First-principles data

PET-OMAD-S (machine-learned potential) predicts that ordered Y2S0.5Se2.5 (#12) has a shear modulus (VRH average) of 23.17 GPa, a Hill-averaged Young's modulus of 58.42 GPa, a Poisson's ratio (Hill) of 0.261, a longitudinal wave velocity of the polycrystalline aggregate of 3.853 km/s, a transverse acoustic velocity vT in polycrystalline form of 2.192 km/s and an elastic Debye temperature θD of 242.0 K. MACE-MPA-0 (machine-learned potential) gives Co3Ni5 (#119) (lattice fixed to that of Rh3Ni5) a shear modulus (VRH average) of 76.42 GPa, a Hill-averaged Young's modulus of 187.0 GPa, a second-order elastic constant C11 of 193.0 GPa, a second-order elastic constant C12 of 80.56 GPa, a second-order elastic constant C13 of 73.88 GPa and a second-order elastic constant C33 of 174.9 GPa. MACE-MPA-0 (machine-learned potential) gives Ba2ZnWO6 (Fm-3m) a shear modulus (VRH average) of 45.39 GPa, a Hill-averaged Young's modulus of 120.1 GPa, a second-order elastic constant C11 of 144.7 GPa, a second-order elastic constant C12 of 97.51 GPa, a second-order elastic constant C44 of 70.18 GPa and a Poisson's ratio (Hill) of 0.323. PET-MAD-S 1.6 (machine-learned potential) predicts that NbAuIn (#194) has a shear modulus (VRH average) of 53.20 GPa, a Hill-averaged Young's modulus of 143.2 GPa, a second-order elastic constant C11 of 237.3 GPa, a second-order elastic constant C12 of 150.3 GPa, a second-order elastic constant C13 of 91.66 GPa and a second-order elastic constant C33 of 255.1 GPa. r2SCAN predicts that Mn2SnSe4 (#121) (lattice fixed to that of Mn2GeSe4) (remark: doubtful: it relaxed to a cell whose proportions differ from the given one's by over 8%) has a shear modulus (VRH average) of 12.19 GPa, a Hill-averaged Young's modulus of 32.69 GPa, a largest on-site spin moment of 4.315 μ_B, a Poisson's ratio (Hill) of 0.341 and a longitudinal wave velocity of the polycrystalline aggregate of 3.211 km/s. PBEsol predicts that CuHg2GaS4 (#121) has a shear modulus (VRH average) of 22.66 GPa, a Hill-averaged Young's modulus of 61.51 GPa, a second-order elastic constant C11 of 87.52 GPa, a second-order elastic constant C12 of 60.79 GPa, a second-order elastic constant C13 of 63.86 GPa and a second-order elastic constant C33 of 95.26 GPa. EAM (force field) predicts that Ni7Cu2 (C2/m) has a shear modulus (VRH average) of 82.32 GPa, a Hill-averaged Young's modulus of 212.5 GPa, a Poisson's ratio (Hill) of 0.291, a longitudinal wave velocity of the polycrystalline aggregate of 5.585 km/s, a transverse acoustic velocity vT in polycrystalline form of 3.034 km/s and an elastic Debye temperature θD of 451.8 K. MACE-MPA-0 (machine-learned potential) predicts that Sr3Ga2O6 (#139) has a shear modulus (VRH average) of 52.66 GPa, a Hill-averaged Young's modulus of 136.4 GPa, a second-order elastic constant C11 of 160.2 GPa, a second-order elastic constant C12 of 122.1 GPa, a second-order elastic constant C13 of 56.95 GPa and a second-order elastic constant C33 of 206.1 GPa. PET-OMat-S (machine-learned potential) gives Ta2CrOs (#123) a shear modulus (VRH average) of 109.8 GPa, a Hill-averaged Young's modulus of 287.1 GPa, a second-order elastic constant C11 of 411.6 GPa, a second-order elastic constant C12 of 163.8 GPa, a second-order elastic constant C13 of 163.7 GPa and a second-order elastic constant C33 of 428.6 GPa. PBEsol predicts that LaHg2Zn (#225) has a shear modulus (VRH average) of 8.92 GPa, a Hill-averaged Young's modulus of 25.64 GPa, a second-order elastic constant C11 of 84.22 GPa, a second-order elastic constant C12 of 61.25 GPa, a second-order elastic constant C44 of 7.52 GPa and a Poisson's ratio (Hill) of 0.438. r2SCAN gives ordered Mg0.25Hg0.75Te (#215) a shear modulus (VRH average) of 13.74 GPa, a Hill-averaged Young's modulus of 36.91 GPa, a second-order elastic constant C11 of 50.06 GPa, a second-order elastic constant C12 of 33.98 GPa and a second-order elastic constant C44 of 19.66 GPa. PET-MAD-S 1.6 (machine-learned potential) gives Ti3HfNb2GeSi2 (#38) a shear modulus (VRH average) of 83.26 GPa, a Hill-averaged Young's modulus of 211.4 GPa, a Poisson's ratio (Hill) of 0.269, a longitudinal wave velocity of the polycrystalline aggregate of 6.078 km/s, a transverse acoustic velocity vT in polycrystalline form of 3.414 km/s and an elastic Debye temperature θD of 444.8 K. MACE-MPA-0 (machine-learned potential) predicts that Cr2CdC (#160) (lattice fixed to that of Cr2AlC) has a shear modulus (VRH average) of 110.5 GPa, a Hill-averaged Young's modulus of 296.1 GPa, a second-order elastic constant C11 of 441.7 GPa, a second-order elastic constant C12 of 213.3 GPa, a second-order elastic constant C13 of 253.1 GPa and a second-order elastic constant C33 of 463.9 GPa. PET-OMat-S (machine-learned potential) predicts that Sn5SiN8 (R-3m) has a shear modulus (VRH average) of 104.0 GPa, a Hill-averaged Young's modulus of 258.6 GPa, a second-order elastic constant C11 of 333.1 GPa, a second-order elastic constant C12 of 115.3 GPa, a second-order elastic constant C13 of 50.32 GPa and a second-order elastic constant C33 of 418.2 GPa. MACE-MPA-0 (machine-learned potential) predicts that CaZn5O6 (#156) has a shear modulus (VRH average) of 15.67 GPa, a Hill-averaged Young's modulus of 44.92 GPa, a second-order elastic constant C11 of 158.4 GPa, a second-order elastic constant C12 of 91.60 GPa, a second-order elastic constant C13 of 82.05 GPa and a second-order elastic constant C33 of 176.3 GPa. SevenNet-0 (machine-learned potential) gives CaLu2O4 (#227) a shear modulus (VRH average) of 46.56 GPa, a Hill-averaged Young's modulus of 123.5 GPa, a second-order elastic constant C11 of 161.0 GPa, a second-order elastic constant C12 of 97.06 GPa, a second-order elastic constant C44 of 59.93 GPa and a Poisson's ratio (Hill) of 0.326. SevenNet-0 (machine-learned potential) predicts that CrAg7 (#139) (remark: not the ground state) has a shear modulus (VRH average) of 18.12 GPa, a Hill-averaged Young's modulus of 50.92 GPa, a highest zone-center phonon frequency of the computed cell of 186.3 cm⁻¹, a Poisson's ratio (Hill) of 0.405, a longitudinal wave velocity of the polycrystalline aggregate of 3.483 km/s and a transverse acoustic velocity vT in polycrystalline form of 1.394 km/s. MACE-MPA-0 (machine-learned potential) predicts that MgSc2HfO (P4/mmm) has a shear modulus (VRH average) of 54.13 GPa, a Hill-averaged Young's modulus of 137.3 GPa, a second-order elastic constant C11 of 134.7 GPa, a second-order elastic constant C12 of 69.42 GPa, a second-order elastic constant C13 of 77.72 GPa and a second-order elastic constant C33 of 179.9 GPa. SevenNet-l3i5 (machine-learned potential) gives FeRu3 (#139) (remark: not the ground state) a shear modulus (VRH average) of 81.50 GPa, a Hill-averaged Young's modulus of 222.5 GPa, a second-order elastic constant C11 of 329.8 GPa, a second-order elastic constant C12 of 278.8 GPa, a second-order elastic constant C13 of 225.4 GPa and a second-order elastic constant C33 of 353.3 GPa. MACE-MPA-0 (machine-learned potential) predicts that MgZrPt4Ga2 (#38) has a shear modulus (VRH average) of 40.74 GPa, a Hill-averaged Young's modulus of 111.5 GPa, a Poisson's ratio (Hill) of 0.369, a longitudinal wave velocity of the polycrystalline aggregate of 3.923 km/s, a transverse acoustic velocity vT in polycrystalline form of 1.790 km/s and an elastic Debye temperature θD of 234.1 K. r2SCAN+D3(BJ) gives osmium tetraoxide (#121) a shear modulus (VRH average) of 10.51 GPa, a Hill-averaged Young's modulus of 25.35 GPa, a second-order elastic constant C11 of 29.00 GPa, a second-order elastic constant C12 of 1.84 GPa and a second-order elastic constant C13 of 10.62 GPa. WC predicts that MgHgPb2As4 (#82) has a shear modulus (VRH average) of 16.17 GPa, a Hill-averaged Young's modulus of 43.35 GPa, a second-order elastic constant C11 of 57.38 GPa, a second-order elastic constant C12 of 40.19 GPa, a second-order elastic constant C13 of 38.13 GPa and a second-order elastic constant C33 of 60.24 GPa. rev-vdW-DF2 gives Y2SSe2 (#160) (lattice fixed to that of Bi2SSe2) a shear modulus (VRH average) of 14.38 GPa, a Hill-averaged Young's modulus of 36.21 GPa, a second-order elastic constant C11 of 82.46 GPa, a second-order elastic constant C12 of 21.30 GPa and a second-order elastic constant C13 of 8.19 GPa. MACE-MPA-0 (machine-learned potential) predicts that MgIn2SiO6 (#148) has a shear modulus (VRH average) of 87.17 GPa, a Hill-averaged Young's modulus of 219.1 GPa, a second-order elastic constant C11 of 315.1 GPa, a second-order elastic constant C12 of 122.7 GPa, a second-order elastic constant C13 of 57.16 GPa and a second-order elastic constant C33 of 265.9 GPa. EAM (force field) predicts that Pt2Pd2Ni5 (C2/m) has a shear modulus (VRH average) of 53.52 GPa, a Hill-averaged Young's modulus of 146.8 GPa, a Poisson's ratio (Hill) of 0.372, a longitudinal wave velocity of the polycrystalline aggregate of 4.454 km/s, a transverse acoustic velocity vT in polycrystalline form of 2.013 km/s and an elastic Debye temperature θD of 291.0 K. PET-OMat-S (machine-learned potential) predicts that MnFe2Al4 (#166) (remark: not the ground state) has a shear modulus (VRH average) of 45.44 GPa, a Hill-averaged Young's modulus of 121.5 GPa, a second-order elastic constant C11 of 239.8 GPa, a second-order elastic constant C12 of 88.24 GPa, a second-order elastic constant C13 of 75.98 GPa and a second-order elastic constant C33 of 173.2 GPa. PET-OMat-S (machine-learned potential) gives Pu2InGe (#123) (remark: not the ground state) a shear modulus (VRH average) of 20.50 GPa, a Hill-averaged Young's modulus of 54.39 GPa, a second-order elastic constant C11 of 80.88 GPa, a second-order elastic constant C12 of 19.85 GPa, a second-order elastic constant C13 of 47.91 GPa and a second-order elastic constant C33 of 94.93 GPa. PET-OMat-S (machine-learned potential) predicts that TaZn3 (#187) has a shear modulus (VRH average) of 16.59 GPa, a Hill-averaged Young's modulus of 47.15 GPa, a second-order elastic constant C11 of 114.1 GPa, a second-order elastic constant C12 of 112.8 GPa, a second-order elastic constant C13 of 66.22 GPa and a second-order elastic constant C33 of 176.6 GPa. SevenNet-l3i5 (machine-learned potential) gives Rb2Sn2SbBi (#156) a shear modulus (VRH average) of 5.61 GPa, a Hill-averaged Young's modulus of 14.49 GPa, a second-order elastic constant C11 of 18.38 GPa, a second-order elastic constant C12 of 7.59 GPa, a second-order elastic constant C13 of 7.91 GPa and a second-order elastic constant C33 of 21.41 GPa. PET-OMAD-S (machine-learned potential) gives ZrNb2MoSi4 (R-3m) a shear modulus (VRH average) of 30.41 GPa, a Hill-averaged Young's modulus of 85.32 GPa, a second-order elastic constant C11 of 194.9 GPa, a second-order elastic constant C12 of 119.8 GPa, a second-order elastic constant C13 of 136.2 GPa and a second-order elastic constant C33 of 151.2 GPa. PET-OMat-S+D3(BJ) (machine-learned potential) gives ScGaWO6 (P-31c) a shear modulus (VRH average) of 81.67 GPa, a Hill-averaged Young's modulus of 211.2 GPa, a second-order elastic constant C11 of 311.5 GPa, a second-order elastic constant C12 of 147.1 GPa, a second-order elastic constant C13 of 110.8 GPa and a second-order elastic constant C33 of 212.2 GPa. MACE-MPA-0 (machine-learned potential) predicts that Pd3Au3In2 (#47) has a shear modulus (VRH average) of 36.10 GPa, a Hill-averaged Young's modulus of 98.88 GPa, a Poisson's ratio (Hill) of 0.370, a longitudinal wave velocity of the polycrystalline aggregate of 3.598 km/s, a transverse acoustic velocity vT in polycrystalline form of 1.636 km/s and an elastic Debye temperature θD of 211.3 K.